DFT results

With HSE06 on r2SCAN geometries, we obtain for a Ga atom (bonded to 4 O at 1.80 to 1.94 Å) in low-density amorphous InGaZnO4 (4.75 g/cm³) (pristine, quenched model 3) (remark: such values missed their lab check; a learned potential made the glass) a ⁷¹Ga quadrupole coupling constant (C_Q) of 27.6 MHz.